| Crystal | Symmetry | Method | B0 [GPa] |
|---|---|---|---|
| Ba2Ru4Ge2AsP | Amm2, No. 38 | DFT (PBEsol) | 77 |
| CuAu4Sn | C2/m, No. 12 | r2SCAN meta-GGA | 117 |
| SrAg2Se2 | P-3m1, No. 164 | HISS+SOC | 52 |
| WCo8 | I4/mmm, No. 139 | DFT (PBEsol) | 257 |
| RbMgAs | P4/nmm, No. 129 | PET-OMat-S (machine-learned potential) | 22 |
| TlIrTe2 | P-3m1, No. 164 | DFT (PBEsol) | 56 |
| Na2GeN2 | I4/mmm | GAM | 34 |
| Cs2AgI | R3m, No. 160 | DFT (PBEsol) | 8 |
| V4SnO2Se | P-6m2, No. 187 | DFT (PBEsol) | 164 |
| Y3ScP4 | Pm-3m, No. 221 | PET-OMAD-S (machine-learned potential) | 93 |
| Sn2S2SeTe | P3m1, No. 156 | HSE06+D3(BJ) | 40 |
| CoRu7 | Fm-3m, No. 225 | HISS | 365 |
| CsLiZnTe2 | I-4m2 | PET-OMat-S (machine-learned potential) | 18 |
| Ta4MoW | Cmmm | DFT (PBEsol) | 234 |
| NaSrP | F-43m, No. 216 | PET-OMAD-S (machine-learned potential) | 29 |
| Au4Ag | I4/mmm, No. 139 | DFT (PBEsol) | 163 |
| Sc4HfCd | P4/mmm, No. 123 | PET-OMat-S (machine-learned potential) | 62 |
| Ta6SeS | Pm-3, No. 200 | SevenNet-l3i5 (machine-learned potential) | 220 |
| ZrNbMo | Imma, No. 74 | SevenNet-0 (machine-learned potential) | 165 |
| CdZn3SeTe3 | Amm2, No. 38 | PBEsol+D3(BJ) | 56 |
| Au2GeSe3 | Imm2 | PET-MAD-S 1.6 (machine-learned potential) | 43 |
| HfRhPtAu | Pmmm, No. 47 | PET-OMAD-S (machine-learned potential) | 212 |
| Ti2IrRhSb2 | P-4m2, No. 115 | r2SCAN meta-GGA | 163 |
| IrPdCuAl | F-43m, No. 216 | N12 | 202 |